Calculations on RhC6N6H3 [P-31m, #162] with DD-RSH-CAM yield a calculated minimum direct energy gap of 9.902 eV. Calculations on IrAgCoCu [P3m1, #156] with LDA yield a total magnetic moment per atom of 0.44 μ_B/atom. With PBEsol, we obtain for CoNiGeSi3 [R3m, #160] a volume of 13.2 Å³ per atom. Calculations on TiTaFeCo [F-43m, #216] (biaxially strained by -3% in the (001) plane) with PBEsol yield a N(E) within ~0.2 eV of EF of 1.031 states/eV per atom, an average vF of 2.967 10⁵ m/s, a near-EF spin polarization of 5.57 %, a maximum site-projected spin moment of 0.744 Bohr magnetons, a MAE per atom (> 0 for easy axis) of -0.051 meV atom⁻¹ and a MAE per unit volume (positive for easy-axis anisotropy) of -0.628 MJ/m³.